DFT (PBEsol) gives SiGeN2O (space group Cc) an excess enthalpy over a mechanical mixture of Cmc21 Ge2N2O and Cmc21 Si2N2O of 1.241 meV per atom.